With DFT-PBEsol, we obtain for Ag2TiF6 (P-31m) (remark: doubtful: the cell is unstable against strain in DFT) an elastic modulus C11 of 64.93 GPa, an elastic modulus C12 of 55.12 GPa, an elastic modulus C13 of 65.87 GPa, an elastic modulus C33 of 90.18 GPa and an elastic modulus C44 of 3.90 GPa.

Calculations on CaK2I4 (C2/m) with PET-MAD-S 1.6 (machine-learned potential) yield a softest optical mode frequency at q = 0 (negative if unstable) of 36.28 cm^-1.